Simulation summary

## bare CoSi2(111), ending in a Si-Co-Si trilayer, ordered monolayer of the amine C4H11N (R-NH2 → RNH2*, R = butyl), 5.47 molecules per nm², 2 per cell
rev-vdW-DF2 results
remark: not every molecule is bonded to the surface
total number of gauche linkages in the tails: 0 per cell
average number of bonds to the surface: 0.5 per molecule
adsorbate nitrogen to surface silicon bond length: 1.95 Å

## the reaction Me-amd* → CH3NC(CH3)NCH2* + H* on Ru(10-15) precovered with 17.7 Si per nm², 1.35 nm² cell, Me-amd: N,N'-dimethylacetamidinate
optB88-vdW//rev-vdW-DF2 results
remark: not checked against measurements; the surface itself rearranges; the layer rearranges into a lower form than its reference; an adsorbed state may be short-lived; the layer is metastable
ΔrE for separately adsorbed species: -0.48 eV

## Cl-covered buckled-dimer Si0.5Ge0.5(100)-p(2×2) (8.2 Cl per nm², starting from the bare surface), reaction Cl(g) → Cl(surface), 1.23 nm² supercell
rev-vdW-DF2//r2SCAN+rVV10 results
remark: r2SCAN+rVV10 missed its lab check on metals; a rebuilt layer, which a real surface needn't reach; one random arrangement of the alloy
mean ΔE_rxn from zero up to this coverage: -3.54 eV

## monoclinic HfO2 in P21/c, S on O's site next to Y on Hf's site, in its lowest form at each charge
hybrid DFT (HSE06) results
remark: not checked against measurements
minimum principal component of the elastic dipole tensor, charge state +3, Fermi level at the valence band maximum (positive for expansion): 16.1 eV
middle of the three eigenvalues of the elastic dipole P, charge state q = +3, Fermi level pinned at the VBM, P > 0 for expansion: 22.1 eV
largest principal value of the elastic dipole tensor in charge state +3 with the Fermi level at the VBM (positive for lattice expansion): 30.4 eV

## interstitial O in amorphous In-Zn oxide (In:Zn = 5:1), at a site where it rests at charge 0 as a peroxide ion, with O bonded to In at 2.12 Å, In at 2.19 Å, and O bonded to In at 2.18 Å, In at 2.42 Å, Fermi level at the conduction band minimum, against ½O2
HISS results
remark: a learned potential made the glass; not checked against measurements, and a related check on crystals missed; one site in one model
formation energy in charge state -2: -0.81 eV

## planar-constrained hexagonal h-AlN with 12.5% of the cations replaced by Be and 12.5% by Ti, zero stress, one Al36Be6Ti6N48 special quasirandom structure (SQS)
DFT (PBEsol) results
remark: not checked against measurements
energy referenced to the wurtzite polymorph: 114.3 meV per formula unit

## amorphous In-Ga oxide (In:Ga = 3:1), O atom (bonded to 4 In; 2.66 Å from the defect) at an O vacancy holding one H (charge +1; as H on metal; the missing O was bonded to 4 In; nearest metals In at 1.9 Å, In at 2.3 Å, In at 2.6 Å, In at 2.8 Å and In at 3.3 Å)
HSE06 on r2SCAN geometries results
remark: such values missed their lab check; a learned potential made the glass; the sign means little, as η is near 1
¹⁷O QCC (C_Q): -1.06 MHz

## zircon (ZrSiO4), oxygen divacancy (V_O–V_O), -1 charge state, S = 1/2, symmetry close to C2
PBEsol on HSE06 geometries results
remark: this charge is never the stable one
total oxygen spin population: 0.23 electrons
total silicon spin population: 0.06 electrons
total zirconium spin population: 0.71 electrons

## gas-phase protolysis MoO2(acac)2 + CH3CH(CH3)OH → MoO2(CH3CH(CH3)O)(acac) + Hacac, Hacac: acetylacetone (enol), acac: acetylacetonate
transition-state theory with Eckart tunneling on ωB97M-V//ωB97X-D3(BJ) results
remark: this method missed its lab check on rates; overstated, as the saddle lies below the reactants
common logarithm of the limiting high-pressure reaction probability per collision at 100 °C: -4.4
common logarithm of the limiting high-pressure reaction probability per collision at 200 °C: -4.9
common logarithm of the limiting high-pressure reaction probability per collision at 300 °C: -5.2
common logarithm of the limiting high-pressure reaction probability per collision at 400 °C: -5.5

## substitutional zinc (Zn_Si) near the interface in an amorphous SiO2-on-InGaZnO4 stack, both layers amorphous, 5.7 Å into the amorphous SiO2 from interface 2, at a site bonded to 4 O, Fermi level at the VBM of amorphous InGaZnO4, against hcp Zn and Si
hybrid DFT (HSE06) results
remark: one site in one model; a hybrid's energy for a metal is a doubtful reference; not checked against measurements
defect formation energy in charge state 0: 8.86 eV
defect formation energy in charge state -1: 10.91 eV

## hydroxylated α-Al2O3(0001), with 15.3 bridging OH per nm², C atom (in C10H14IrO4; bonded to 3 H and C; C-C 1.50 Å; one of 2 alike) of the adsorbed product of the step O-H* + Ir(acac)3 → O-Ir(acac)2* + Hacac, coverage 0.73 per nm²
HSE06 ΔSCF on r2SCAN+rVV10 geometries results
remark: its lab check passed, but had no case like this; the product may have lower forms
binding energy Eb of the carbon 1s level with respect to the vacuum level of the surface without adsorbates (calibrated to one measured line): 289.59 eV

## fourth transition state in the aqueous cleavage of the Si-N bond of SiF3-NHCH3 (a cluster model of SiCN) by water (helped by H3PO4), 3 further explicit waters, etchant at 1 mol/L, associative path; at this point: Si-O breaks and H transfer
B3LYP-D4/C-PCM results
r(Si–N_leaving): 1.926 Å
magnitude of the unstable-mode frequency: 57 cm⁻¹

## amorphous Ga-Zn-O with Ga:Zn = 1:1, O atom (neighbours Ga at 1.90 Å (which has 4 O), Zn at 1.95 Å (5 O), Zn at 1.96 Å (4 O); 2.51 Å from the defect) at interstitial H (charge -1; as H on metal; nearest metals Zn at 1.6 Å, Ga at 1.8 Å, Zn at 2.4 Å, Ga at 3.0 Å and Zn at 3.1 Å)
LAK ΔSCF on r2SCAN geometries results
remark: not checked against measurements; a learned potential made the glass; usually not the lowest form at this charge; without the cell's charged background, about 0.2 eV higher per unit of positive charge
ΔBE(O 1s) relative to the O mean in the defect-free film: -0.73 eV

## aqueous cleavage of the Si-O bond of Si(OH)3-OGe(OH)3 (a cluster model of SiGe's oxide) by HF2⁻ with NH4⁺, associative reaction path, 1 M etchant as a preformed complex, 3 added explicit waters
ωB97M-V/SMD//B3LYP-D4 results
remark: this method missed its lab check
Gibbs free energy barrier at 25 °C (largest rise from the reactants or any preceding minimum): 43.1 kJ mol⁻¹
log10(k_Eyring/s⁻¹) per bond at 25 °C with 1 mol/L pre-associated etchant: 5.2

## (0001) face of 4H-SiC with one hydrogen atom bonded to every surface silicon atom, etch step (*C)3Si• + SF6(g) → (*C)3SiF + SF5(g) (the dangling bond taking F from SF6), cell area 0.98 nm²
r2SCAN+rVV10 results
remark: on the hexagonally stacked one of this polytype's two terraces
ΔZPE‡ (relative to the adsorbed state): -0.08 eV
zero-point vibrational energy (ZPVE) contribution to the transition state energy relative to isolated reactants: -0.08 eV
ΔZPE for reactant adsorption: 0 eV
zero-point energy correction to the reaction energy from separated reactants to separated products: -0.06 eV

## low quartz (silicon dioxide), oxygen monovacancy paired with substitutional carbon on the oxygen site (V_O–C_O), overall spin moment 1 μB when the defect charge is +1, 2 μB when it is 0
HISS results
remark: the spin is unsure; a lower electronic state was found; the carrier changes its orbital on the way; from an extrapolated curve; such barriers missed their lab check, and real ones can be far lower
classical barrier to hole trapping by the defect in charge state 0, from configuration-coordinate curves: 0.78 eV

## Zn2SnO4 (P4122) doped to 1.5×10²¹ cm⁻³ with Ce on the Zn sublattice (6.25% of sites), periodic array of neutral dopants, site beside 4 O, at the undoped r2SCAN lattice, site symmetry 2
DFT (r2SCAN) results
remark: not checked against measurements
SOC-induced change in EF − E_CBM (undoped host, rigid-band approximation, same electron concentration): 0.000 eV

## aluminium nitride (AlN), aluminum monovacancy paired with substitutional gallium on the aluminum site (V_Al–Ga_Al), charge 0, spin 3/2, about Cs symmetry, nucleus: Al with 4 N at 1.86 to 1.89 Å, 1.86 Å from the atom with the most spin, mean of 2 alike, the higher in isotropic coupling's size of 2 such
hybrid DFT (HSE06) results
aluminum-27 nuclear quadrupole coupling eQV_zz/h: -2.70 MHz
η_EFG: 0.64
∫(ρ↑ − ρ↓) dV over the atom's Voronoi cell: -0.001 electrons
s-projected spin magnetization within the atom's PAW sphere: -0.003 electrons
net p-electron spin within the atom's projector augmented-wave sphere: -0.004 electrons
Nd↑ − Nd↓ in the atom's PAW sphere: 0.004 electrons

## uncovered (111) face of In2O3 in its bixbyite form, F atom (bonded to 2 In of the surface) of reacted SiF4 (split into F3Si (on O) and F (on In)), adsorbed at an areal density of 0.56/nm²
PBEsol ΔSCF on r2SCAN+rVV10 geometries results
remark: not checked against measurements; other products may be lower
F 1s binding energy minus that of F bonded to Si in gaseous SiF4: -5.88 eV

## amorphous InGaZnO4, reaction Zn-O + NH3 → Zn-NH2 + H-O of one molecule with one Zn-O bond, at one 1.97 Å bond picked as typical, with the attacked Zn bonded to 5 O, and the leaving O to 1 Zn and 3 In at angles of 92°, 115° and 139° to the bond, in the product
r2SCAN+rVV10 results
remark: a learned potential made the glass; other bonds change too; the attacked bond doesn't fully break
interatomic distance from the attacked Zn center to the leaving-group O: 2.02 Å
internuclear distance r between the attacked zinc and the nitrogen of the attacking molecule: 1.96 Å
distance d(N–H) between the molecule's N and the H being transferred: 3.43 Å
distance between the leaving O and the transferred H: 1.01 Å

## aqueous cleavage of the Si-O bond of Si(OH)-O at a corner of the cube Si8O12, whose other corners bear H (a cluster model of SiO2) by water (helped by H3PO4), +3 explicit H2O, 1 M etchant, associative route, 2nd alternative to the lowest route found
ωB97M-V/SMD//B3LYP-D4 results
remark: this method missed its lab check
Gibbs free energy barrier at 25 °C (largest rise from the reactants or any preceding minimum): 105.0 kJ mol⁻¹

## gaseous InHBr2, name: dibromohydridoindium
binary-encounter-Bethe (BEB) theory on G0W0 levels//ωB97X-D3(BJ) results
remark: not checked against measurements
σ_ion (total, electron impact, 12 eV): 0.677 Å²
σ_ion (total, electron impact, 15 eV): 2.98 Å²
σ_ion (total, electron impact, 20 eV): 6.28 Å²
σ_ion (total, electron impact, 30 eV): 10.1 Å²
σ_ion (total, electron impact, 50 eV): 12.7 Å²
σ_ion (total, electron impact, 70 eV): 13.0 Å²

## bare Ti(0001), ordered monolayer of the amine C6H7N (R-NH2 → RNH2*, R = phenyl), 3.37 molecules per nm², 1 per cell
r2SCAN+rVV10 on rev-vdW-DF2 geometries results
remark: not checked against measurements; r2SCAN+rVV10's magnetism here may be an artefact; a ring has leant over, and binds through its carbons; without spin, though the layer may be magnetic
ΔE_rxn per molecule (vs uncoated surface + gas, negative if favourable): -3.71 eV

## the reaction RhH(PF3)4* → Rh(PF3)4* + H* on Rh(111) precovered with 5.7 CO per nm², 1.57 nm² cell
harmonic transition-state theory on RPBE//rev-vdW-DF2 results
remark: any barrier to entering the layer is left out; may be too fast, as any rise to the separated fragments isn't counted
log10 of the reactive sticking probability at 300 °C, assuming no blocking by the layer: -29.7